Task: estimate the optB88-vdW+U result for Ba2PbHfO6 (P4/mmm) (remark: doubtful).
Answer: effective mass of electrons 0.26 m_e

Q: What does RPBE give for GeSi2N4 (Pm) (-3% biaxial strain in the (100) plane)?
A: The effective mass of electrons is 0.44 m_e.

Q: What does DFT (PBE) give for CdPbO2 (P4mm) (at 4.5 GPa) (remark: doubtful)?
A: The effective mass of electrons is 0.58 m_e.

Q: What does optB88-vdW give for MgZn₃S₂Se₂ (P3m1) (+2% strain applied along the [11̄00] axis)?
A: The effective mass of electrons is 0.16 m_e.

Task: estimate the BLYP+D3 result for K₂Au₂I₃Cl₃ (Fmm2).
Answer: effective mass of electrons 0.15 m_e

Q: What does DFT (PBEsol) give for Ga₂AlAs₃ (P4̄m2) (ε_biax = +1.5% in the (110) plane)?
A: The effective mass of electrons is 0.05 m_e.

Task: estimate the DFT-LDA result for ScCu₂InO₄ (C2/m) (-4.5% biaxial (010) strain at constant perpendicular cell length).
Answer: effective mass of electrons 0.50 m_e

Q: What does DFT (PBEsol) give for LuAgV4O12 (P-1) (remark: doubtful)?
A: The effective mass of electrons is 2.59 m_e.

Q: What does DFT (PBEsol) give for Rb₂Ge₂Cl₃Br₃ (P4̄m2)?
A: The effective mass of electrons is 0.08 m_e.

Task: estimate the RPBE result for cubic indium(III) phosphide (F4̄3m) (ε_biax = +2.4% in the (001) plane).
Answer: effective mass of electrons 0.05 m_e
As measured, unstrained InP (zincblende, F-43m) has an electron mass of 0.08 m_e (298 K).

Q: What does r2SCAN meta-GGA give for Pb₃ZrTi₂O₉ (Pmm2) (ε_biax = +2% in the (010) plane) (remark: doubtful)?
A: The effective mass of electrons is 1.27 m_e.

Q: What does r²SCAN+rVV10 give for W₃MoO₈ (P6̄m2)?
A: The effective mass of electrons is 0.63 m_e.

Q: What does DFT (PBE) give for BaAl₂SnO₆ (R3)?
A: The effective mass of electrons is 0.31 m_e.

Q: What does PW91 give for TiSn3S8 (R-3m)?
A: The effective mass of electrons is 0.65 m_e.

Task: estimate the PBE+D3(BJ) result for Ga₈TeSe₇ (P3m1).
Answer: effective mass of electrons 0.10 m_e

Q: What does GLLB-SC give for TlBiI₄ (Cmmm)?
A: The effective mass of electrons is 0.35 m_e.

Q: What does DFT (PBE) give for HfZr3O8 (P1)?
A: The effective mass of electrons is 1.61 m_e.

Q: What does DFT (PBE) give for a two-dimensional structure of WSSe (under an in-plane biaxial strain of +2%)?
A: The effective mass of electrons is 0.31 m_e.

Task: estimate the GLLB-SC result for Sc2GaAlO6 (P-6m2).
Answer: effective mass of electrons 0.64 m_e

Task: estimate the r²SCAN+D3(BJ) result for ZrNBr (Pmmn) (+1.6% biaxial strain in the (001) plane) (remark: doubtful).
Answer: effective mass of electrons 0.47 m_e

Q: What does SCAN give for a two-dimensional structure of W₃S₄Se₂?
A: The effective mass of electrons is 0.31 m_e.

Task: estimate the AM05 result for AgCuCl2 (P4/mmm).
Answer: effective mass of electrons 0.27 m_e

Q: What does optB88-vdW give for Hf₂ZrS₆ (P3̄m1) (sheared by +1.5% between the [112̄0] and [11̄00] axes) (remark: doubtful)?
A: The effective mass of electrons is 0.61 m_e.

Q: What does DFT (PBE) give for InAlSb₂ (R3m) (ε_biax = +0.75% in the (0001) plane)?
A: The effective mass of electrons is 0.03 m_e.